monoclinic Ba1 O8 P2 Tc1 (C2/m) / DFT (r2SCAN) / magnitude of the Tc quadrupole coupling constant: 14.5 MHz / highest NQR transition frequency for Tc: 2.42 MHz / electric field gradient (EFG) Vzz at phosphorus nuclei: -2.70 ×10²¹ V/m² / (Vxx − Vyy)/Vzz at the P site: 0.06
C7H14ClNO6 (P-1) / r2SCAN+rVV10 / hole effective mass mh* at 2° from [100]: 9.6 m₀
monoclinic C4H8K2N4NiO10 (P2_1/c) / r2SCAN+U+rVV10 / mean K Bader volume: 19.0 Å³ / mean Ni Bader volume: 11.4 Å³ / mean C Bader volume: 5.1 Å³ / mean O Bader volume: 15.5 Å³ / mean N Bader volume: 10.7 Å³ / mean H Bader volume: 1.6 Å³
monoclinic Mn1 Pa1 Rb1 Se4 (P2_1/m) / r2SCAN+rVV10 / Rb 4p PDOS per atom integrated over occupied states: 6.0 / Rb 4p-band center vs. VBM (occupied states): -11.19 eV / Mn 3d PDOS per atom integrated over occupied states: 5.3 / Mn 3d-band center vs. VBM (occupied states): -3.05 eV / Pa 6d PDOS per atom integrated over occupied states: 2.7 / Pa 5f PDOS per atom integrated over occupied states: 1.7
monoclinic Ag3 Au4 Pd2 (C2/m) / DFT (r2SCAN) / average imaginary part of the interband relative permittivity (800–2500 nm): 19
tetragonal Al3 Nb1 Zr4 (I4/mcm) / DFT (r2SCAN) / electric field gradient (EFG) Vzz at zirconium nuclei: 3.63 ×10²¹ V/m² / (Vxx − Vyy)/Vzz at the Zr site: 0.47 / magnitude of the Zr quadrupole coupling constant: 15.4 MHz / highest NQR transition frequency for Zr: 4.45 MHz / electric field gradient (EFG) Vzz at niobium nuclei: 13.6 ×10²¹ V/m² / (Vxx − Vyy)/Vzz at the Nb site: 0.00
orthorhombic Cu5 In7 La1 (Imm2) / DFT (r2SCAN) / La 5d PDOS per atom integrated over occupied states: 2.6 / centroid of the occupied La 5d PDOS (EF = 0): -2.49 eV / La 4f PDOS per atom integrated over occupied states: 0.2 / centroid of the occupied La 4f PDOS (EF = 0): -1.56 eV / Cu 3d PDOS per atom integrated over occupied states: 9.7 / centroid of the occupied Cu 3d PDOS (EF = 0): -3.32 eV
orthorhombic Ir1 Sn2 Y1 (Cmcm) / DFT (r2SCAN) / nearest-neighbour bond length d(Ir–Sn): 2.75 angstrom / nearest-neighbour bond length d(Y–Ir): 2.97 angstrom
monoclinic C12H8Eu2N4O14 (C2/c) / r2SCAN+rVV10 shifted to the HSE06 gap / calculated blueshift of the absorption onset from the bandgap: 0.10 eV / threshold energy for direct absorption of 10 per micrometer: 2.80 eV / α_dir(589 nm): 0.00 per μm / ideal solar cell efficiency η (thickness L = 0.5 μm, direct absorption): 8.6 %
cubic Nb3 Ru1 (Fm-3m) / DFT (r2SCAN) / average volume per atom: 17 A^3/atom
trigonal Ge2 La6 Mg1 Se14 (P3) / hybrid DFT (HSE06) / calculated band gap: 2.2 eV
BaLa2Pt9 (R-3m) / DFT (r2SCAN) / DOS at the Fermi level: 0.69 per eV per atom
trigonal As1 Br6 Ni1 Rb1 (P312) / r2SCAN+U+rVV10 / E_hull: 72 meV/atom / ρ: 3.91 g cm⁻³
monoclinic Nb1 O12 P4 (C2/c) / DFT (r2SCAN) / E_hull: 16 meV/atom / atomization energy per atom: 5.51 eV per atom / ρ: 3.02 g cm⁻³
monoclinic I4 Li1 Ti1 (P2/m) / r2SCAN+U+rVV10 / Weiss constant θ: 33 K
Tl3ScPu2Se6 (C2/m) / r2SCAN+rVV10 / Pu 5f-band center vs. VBM (occupied states): -0.59 eV / Se 4p PDOS per atom integrated over occupied states: 4.5 / Se 4p-band center vs. VBM (occupied states): -2.54 eV
SrBiCuS3 (Pnma) / DFT (r2SCAN) / S 3p-band center vs. VBM (occupied states): -3.11 eV
Ta4Ni9Cu3 (Pmm2) / DFT (r2SCAN) / ΔHf: -0.2 eV per atom
monoclinic C15H13NO (Cc) / r2SCAN+rVV10 shifted to the HSE06 gap / threshold energy for direct absorption of 1 per micrometer: 3.94 eV / calculated blueshift of the absorption onset from the bandgap: 0.31 eV / threshold energy for direct absorption of 10 per micrometer: 3.98 eV / α_dir(589 nm): 0.00 per μm / ideal solar cell efficiency η (thickness L = 0.5 μm, direct absorption): 0.0 %
tetragonal Fe1 In2 Pt9 (P4/mmm) / DFT (r2SCAN) / incompressibility: 227 GPa
Ba2Pt4AuSn3 (P-4m2) / DFT (r2SCAN) / mean Ba Bader volume: 25.1 Å³ / mean Pt Bader volume: 26.0 Å³ / mean Au Bader volume: 23.1 Å³ / mean Sn Bader volume: 20.7 Å³
monoclinic Ga1 Ge2 Nd1 O7 (P2_1/c) / DFT (r2SCAN) / elastic stiffness C44: 63.9 GPa / elastic stiffness C55: 62.0 GPa / elastic stiffness C66: 59.0 GPa / elastic stiffness C15: 15.7 GPa / elastic stiffness C25: -1.2 GPa / elastic stiffness C35: -30.8 GPa
cubic Al2 B1 Fe6 (Fm-3m) / DFT (r2SCAN) / interband part of Im ε(ω) at a photon energy of 3 eV: 13 / interband part of Im ε(ω) at a photon energy of 5 eV: 5.8
orthorhombic In2 P4 Sr3 (Pnnm) / r2SCAN+rVV10 / shear modulus: 32.0 GPa / Young's modulus (Y): 79.0 GPa / negative ratio of transverse to axial strain: 0.23 / ρ: 4.27 g cm⁻³ / incompressibility K: 46.0 GPa / universal anisotropy factor AU: 0.85 [experiment: density = 4.28 g/cm³ (orthorhombic, X-ray density)]
tetragonal Ce1 Cu2 La3 O8 (P4mm) / r2SCAN+U / average QTAIM charge of La: 2.11 e / average QTAIM charge of Ce: 2.31 e / average QTAIM charge of Cu: 0.87 e / average QTAIM charge of O: -1.30 e
monoclinic Bi3 Pt1 (P2_1/m) / r2SCAN+rVV10 / nearest-neighbour bond length d(Pt–Bi): 2.79 angstrom
monoclinic Al1 Ti3 W1 (C2/m) / DFT (r2SCAN) / average volume per atom: 16 A^3/atom
La3NiCu2 (Pnma) / DFT (r2SCAN) / DOS at the Fermi level: 0.92 per eV per atom
orthorhombic Ca3 Zn11 (Immm) / DFT (r2SCAN) / ρλ product along the least favorable axis: 19.1 ×10⁻¹⁶ Ω m²
tetragonal Au5 La1 Sc4 (P4/mmm) / DFT (r2SCAN) / incompressibility: 106 GPa
hexagonal Ga3 Ti2 Zr3 (P6_3/mcm) / DFT (r2SCAN) / incompressibility: 118 GPa
rhombohedral Li4 S8 Tb1 Y3 (R-3m) / DFT (r2SCAN) / nearest-neighbour bond length d(Li–S): 2.73 angstrom / nearest-neighbour bond length d(Y–S): 2.73 angstrom / nearest-neighbour bond length d(Tb–S): 2.74 angstrom